First-principles data

C at the Σ3 (111)[1-10] symmetric tilt grain boundary (coherent twin) in fcc Cu, 1.51 solute atoms per nm²; PBEsol (remark: the same calculation in r2SCAN missed its lab check; the solute's site lies off the boundary plane); E_seg at the most stable site (reference: most stable site in bulk Cu, negative = bound): -0.04 eV
GaN:Ge (P63mc, [Ge] = 1.2×10²¹ cm⁻³, 2.78% of N sites), periodically doped with neutral impurities, r2SCAN cell parameters from before doping, excluding SOC; r²SCAN (remark: not checked against measurements; the valence band edge is ill-defined); calculated mean energy of the majority-spin Ge p level in the gap (above the valence band edge): 0.69 eV; calculated bottom of the majority-spin Ge p level in the gap (above the valence band edge): 0.25 eV; calculated top of the majority-spin Ge p level in the gap (above the valence band edge): 1.06 eV; degree of filling of the majority-spin germanium p level in the forbidden gap: 100 %; share on Ge of the majority-spin Ge p level in the gap: 29 %